Calculated properties

* scheelite-type YVO4 in I41/a, -3% uniaxial strain along [001]: HSE06 (remark: doubtful) average electron effective mass 3.04 m₀
* Rb3K2LiAs2 (rubidium potassium lithium arsenide) in #166, constrained to the Rb3K2LiSb2 lattice: HSE06 average electron effective mass 0.14 m₀
* MgScAlTe4 (magnesium scandium aluminum telluride) in #82: HSE06 average electron effective mass 0.50 m₀
* C7H8O2Te in #2, pressure: 1 GPa: HSE06+D3(BJ) average electron effective mass 1.84 m₀
* γ-GaSe in R3m, +1.5% uniaxial strain along [11-20], other dimensions held: r2SCAN+D3(BJ) average electron effective mass 0.14 m₀ [observed: unstrained GaSe (phase not stated): electron mass 0.17 m_e (in the basal plane, direct-gap conduction band minimum)]
* Ti-Mn-Pt-Al compound TiMnPtAl in #216: r2SCAN average electron effective mass 0.94 m₀
* Be2Cd3Se2Te3 in #160: MGGAC average electron effective mass 0.22 m₀
* C18H10Cl2O2S2 in #2, pressure: 3 GPa: r2SCAN+D4 (remark: doubtful) average electron effective mass 4.55 m₀
* C2H10N2O5 in P21212, at 4 GPa: LDA average electron effective mass 1.58 m₀
* Sb2Ga3As5 in #44: r2SCAN average electron effective mass 0.19 m₀
* InAl4P4Sb in #160, (0001) in-plane biaxial strain of +2%: SCAN average electron effective mass 0.37 m₀
* hexagonal delafossite YCuO2, (0001) in-plane biaxial strain of -1.5%: vdW-DF-cx average electron effective mass 0.71 m₀
* B6NP5 in #25: LDA average electron effective mass 0.41 m₀
* BaSrBi4O12 (barium strontium bismuth oxide) in #12: optPBE-vdW average electron effective mass 0.42 m₀
* HfSnS2Se2 in P-3m1: vdW-DF-cx (remark: doubtful: the gap is so narrow that the bands may be inverted) average electron effective mass 0.39 m₀
* C4H5F2NO2 in #14, pressure: 4.5 GPa: r2SCAN+D3(BJ) average electron effective mass 2.75 m₀